DFT results

With DD-RSH-CAM, we obtain for Fe on Al's site in CuAu-ordered GaAlAs2 (P-4m2) (an ordered alloy) a d$_{min}$(Fe–As), q = 0 of 2.47 Å, a displacement of Fe from the lattice site in charge state 0 of 0.01 Å, a d$_{min}$(Fe–As), q = -1 of 2.50 Å and a displacement of Fe from the lattice site in charge state -1 of 0.01 Å.